Formula & Case & Functional & Remark & Result \\
\hline
amorphous InGaZnO_x (In/Ga/Zn molar ratio 2/1/1) & metal with a share of the trapped electrons at an O vacancy holding one H (charge -1; with two electrons trapped on metals) & HSE06 ΔSCF on r²SCAN geometries & not checked against measurements; a learned potential made the glass; without the cell's charged background, about 0.2 eV higher per unit of positive charge; most sites may ionize in a larger cell; some sites aren't minima in HSE06; some sites include a lasting rearrangement of the glass; most sites are probably less stable than at charge +1 & mean shift in Ga 2p core-electron binding energy (ΔCEBE) across 21 sites where the atom is gallium, measured from that element's average in the defect-free film -0.48 eV; lower end of the range of Ga 2p binding-energy shifts ΔEb at 21 Ga sites (zero at the Ga mean of the film without defects) -1.17 eV; ΔBE(Ga 2p) relative to the Ga mean in the defect-free film (max of 21 Ga sites) 0.03 eV; mean Ga 2p binding energy of the 16 sites bound to 3 O minus that of all Ga atoms in the defect-free film -0.56 eV; mean Ga 2p binding energy of the 3 sites bound to 4 O minus that of all Ga atoms in the defect-free film -0.25 eV; mean shift in In 3d core-electron binding energy (ΔCEBE) across 33 sites where the atom is indium, measured from that element's average in the defect-free film -0.55 eV \\
abstraction reaction RuF5 + CH3 → RuF4 + CH3F in the gas phase & - & transition-state theory with Eckart tunneling on CCSD(T)//ωB97X-D3(BJ) & not checked against measurements; overstated, as the saddle lies below the reactants; its basis overbinds saddles with such heavy atoms, so the barrier is probably too low & log10 k at 100 °C (high-pressure limit, k in cm³ molecule⁻¹ s⁻¹) -10.2; log10 k at 200 °C (high-pressure limit, k in cm³ molecule⁻¹ s⁻¹) -10.8; log10 k at 300 °C (high-pressure limit, k in cm³ molecule⁻¹ s⁻¹) -11.1; log10 k at 400 °C (high-pressure limit, k in cm³ molecule⁻¹ s⁻¹) -11.4 \\